Simulation summary

r²SCAN+rVV10 predicts that tetragonal EuZnBi2 [#139] has a G-modulus of 21 GPa and a Young modulus of 55 GPa.